First-principles data

Task: estimate the r²SCAN result for CaLaMo2O6 [Pm].
Answer: Neel temperature 182 K and mean field temperature 292 K

Q: What does r²SCAN give for SrRhF₆ [P1̄]?
A: The electrons per atom (filled shells, Rh 4d) is 6.6, the band centre from the valence band top (filled shells, Rh 4d) is -3.29 eV, the electrons per atom (filled shells, F 2p) is 5.6 and the band centre from the valence band top (filled shells, F 2p) is -3.68 eV.

Q: What does r2SCAN+U give for CrNb3(PO4)6 [R3] (at 300 K)?
A: The median speed (heat carriers) is 2.4 km/s.

Q: What does r2SCAN+rVV10 shifted to the HSE06 gap give for RbCeCdSe3 [Cmcm]?
A: The refractive index at long wavelengths is 2.12, the electronic permittivity is 4.52, the refractive index at 589 nm is 2.19, the birefringence at long wavelengths is 0.093, the birefringence at 589 nm is 0.107 and the Abbe number is 22.

Task: estimate the r²SCAN result for Sc₂FeAl₈ [P4/mmm].
Answer: Neel temperature 576 K and fastest magnon speed 180 km/s

Task: estimate the r²SCAN result for ScIr₄Ge₂ [P4₂/mnm].
Answer: field gradient Vzz (Ir) -13.7 ×10²¹ V/m² and field gradient's asymmetry (Ir) 0.43

Task: estimate the r²SCAN result for Mn5Ir [Amm2].
Answer: field gradient Vzz (Ir) 11.3 ×10²¹ V/m², field gradient's asymmetry (Ir) 0.02, quadrupole coupling size (Ir) 224 MHz and highest NQR line (Ir) 112 MHz

Q: What does r²SCAN give for Ti₃NbIr [P1̄]?
A: The field gradient Vzz (Ir) is -12.5 ×10²¹ V/m² and the field gradient's asymmetry (Ir) is 0.35.

Q: What does HSE06 with spin–orbit coupling give for holes in AgCuIn₂Se₄ [I4̄2m]?
A: The Seebeck coefficient at 300 K (doping 1e+18 per cm³) is 478 μV/K, the Seebeck coefficient at 300 K (doping 1e+19 per cm³) is 290 μV/K, the Seebeck coefficient at 300 K (doping 1e+20 per cm³) is 134 μV/K and the Seebeck coefficient at 300 K (doping 1e+21 per cm³) is 54 μV/K.

Task: estimate the r²SCAN result for NaAu(IO₃)₄ [P2₁/c].
Answer: quadrupole coupling size (Au) 89.1 MHz and highest NQR line (Au) 44.6 MHz

Q: What does r2SCAN with HSE06 band edges give for an O self-interstitial in α-ZnP₂O₆ [C2/c] (defect formation energy minimized over growth conditions) (remark: further charges may be stable)?
A: The formation energy with Fermi level at valence band top (charge +2) is 1.48 eV.

Q: What does r2SCAN with spin–orbit coupling give for CaFeAuP [P4/nmm]?
A: The orbital moments (spins along [1 −1 0], Fe) is 0.060 μB and the orbital moments (spins along c, Fe) is 0.049 μB.

Q: What does HSE06 with spin–orbit coupling give for holes in Y₂Zr₈O₁₉ [P4̄m2] (remark: The holes are so heavy that they may hop rather than move in bands, which the calculation assumes)?
A: The highest power factor over relaxation time (300 K) is 3.7 ×10¹⁰ W/(m K² s), the highest power factor over relaxation time (600 K) is 11 ×10¹⁰ W/(m K² s) and the highest power factor over relaxation time (900 K) is 19 ×10¹⁰ W/(m K² s).

Task: estimate the r²SCAN result for the 193Ir Mössbauer spectrum of IrGaAl₄ [I4₁/amd].
Answer: quadrupole splitting (Ir) 0.06 mm/s, field gradient Vzz (Ir) 0.40 ×10²¹ V/m² and field gradient's asymmetry (Ir) 0.00

Experiment gives LiTe3 (P-3c1) a density of 5.53 g/cm³ (trigonal, X-ray density).
Task: estimate the r2SCAN+rVV10 result for LiTe₃ [P3̄c1].
Answer: energy above hull 0.0 meV/atom, cohesive energy 2.73 eV/atom, density 5.56 g/cm³ and formation energy with spin-orbit coupling -0.438 eV/atom

Q: What does r2SCAN shifted to the HSE06 gap give for CsNpOsO6 [Imma]?
A: The direct absorption at 589 nm is 22 per μm.